Simulation summary

Compound & Case & Theory & Remark & ω_harm [cm⁻¹] \\
\hline
clean Ru(0001) & gain peak (mostly the antisymmetric deformation of CH3 bonded to C; the higher in wavenumber of 2 such) in the infrared difference spectrum (after less before, reacting groups only, field normal to the surface, 20 cm-1 line width) of the step SiH3(NiPr2) → SiH3* + NiPr2*, 1.0 nm² cell & r²SCAN+rVV10 & such values missed their lab check in r2SCAN+rVV10; the product may have lower forms & 1485 \\